{"compound": "SnSb2Te4 (0001) [R-3m]/Ca2SnO4 (010) [Pbam] junction", "method": "r²SCAN+rVV10 with HSE06 band edges", "ΔEv (SnSb2Te4 relative to Ca2SnO4) [eV]": 2.34, "ΔEc (SnSb2Te4 relative to Ca2SnO4) [eV]": -1.91}
{"compound": "FeAs2 (101) [Pnnm]/SrZrO3 (010) [Pnma] interface", "method": "r²SCAN+rVV10", "work of interfacial separation [J/m²]": 1.10, "shortest nearest-neighbor distance across the interface [Å]": 1.94, "interface dipole barrier [eV]": 1.49}
{"compound": "monolayer ZrS2 on Cr(110)", "method": "r²SCAN+rVV10", "remark": "the sheet didn't stay whole", "work of separation without relaxation [J/m²]": 3.02, "monolayer–substrate separation [Å]": 1.81, "work function Φ of the contact [eV]": 4.92, "VL shift on addition of the two-dimensional layer [eV]": 0.161}
{"compound": "Al (100) [Fm-3m]/AgScSe2 (10-12) [P-3m1]", "method": "r²SCAN+rVV10 with HSE06 band edges", "remark": "this method failed a lab check: a barrier's change between two metals on one substrate", "n-SBH [eV]": 0.487, "p-SBH [eV]": 0.863}